Computed values

At the HSE06 (relaxed in HSE06) level, the nitrogen-on-oxygen substitutional defect in InGaZnO4 (amorphous) (O site with Ga–O = 1.83 Å and Zn–O = 1.93, 1.96 Å before defect formation) (remark: a learned potential made the glass; not checked against measurements, and a related check on crystals missed; one site in one model; includes a lasting rearrangement of the glass) shows a trap depth Ec − Et (+1/0) of 1.47 eV, a trap level Et − Ev (+1/-1) of 1.56 eV and a trap level Et − Ev (+1/0) of 1.17 eV.